1. vacuum-separated ZrO2 (001) slab containing 6 cation planes and constructed from the non-centrosymmetric orthorhombic structure (space group Pca2_1), polar axis along c, 1 × (O → 2 Cl) per face per 27 Å² cell, face polarity as cut: r²SCAN on r²SCAN+rVV10 geometries (remark: not checked against measurements; the film left that phase as it relaxed, and what it became depends on the search) excess energy per surface area (mean of both faces, relative to the crystal and free HCl and H2O at 0 K) 1.013 J/m², energy relative to the bulk monoclinic (P21/c) phase and free HCl and H2O at 0 K 331.3 meV per cation, vacuum level at the polarization's positive face minus that at its negative face -0.01 eV
2. vacuum-separated Hf0.5Zr0.5O2 (111) slab containing 6 cation planes and constructed from the non-centrosymmetric orthorhombic structure (space group Pca2_1), bare faces, alternately stacked Hf and Zr planes, polar direction parallel to c: PBEsol in Quantum ESPRESSO on r²SCAN+rVV10 geometries (remark: not checked against measurements; includes the effect of the field from its faces' net charge) excess energy per surface area (mean of both faces, relative to the crystal) 1.386 J/m²
3. free-standing HfO2(111) (rhombohedral R3 parent phase, thickness of 8 cation layers), hkl for a 5.1 × 5.1 × 5.1 Å cell, adsorbate-free, P+ and P− faces assigned as cut: one-shot HSE06 on r²SCAN+rVV10 orbitals and geometries (remark: not checked against measurements; the film left that phase as it relaxed, and what it became depends on the search) excess energy per surface area (mean of both faces, relative to the crystal) 0.712 J/m², energy relative to the bulk monoclinic (P21/c) phase 333.5 meV per cation